DFT (PBEsol) run on Cu2Bi5O12 (C2/m, monoclinic), neutral vacancy on the bismuth sublattice (site 2 of 3), 38-atom cell, from the pure elements (remark: doubtful) finished: formation energy = 4.7 eV
r2SCAN+rVV10 run on Co3Cu2Al8 (Cmmm, orthorhombic), (110) slab, 6.5 Å film finished: surface energy = 1.7 J/m²